| crystal | system | theory | remark | transition-state energy (relative to the separated reactants) [eV] | activation barrier (from the adsorbed state) [eV] | shift of the transition-state energy by the inhibitor (inhibited less uninhibited surface, each at its best site) [eV] | reaction energy (from the separated reactants to the adsorbed products) [eV] |
|---|---|---|---|---|---|---|---|
| amorphous SiO2 surface with an OH density of 4.1 nm⁻² | reaction O-H* + Ru(tmm)(CO)3 → O-Ru(CO)3(tmm·H)* (Ru(tmm)(CO)3 = tricarbonyl(trimethylenemethane)ruthenium) at a full inhibitor layer of pivalic acid (bound by tBuCOOH + OH* → C5H9O2* + H2O; 2.8 per nm²), supercell area of 1.45 nm² | HSE06-D3(BJ)//r²SCAN+rVV10 | not checked against measurements; one patch of a glass that a learned potential made; the slab has a lower form | 1.86 | 2.50 | 1.74 | 0.60 |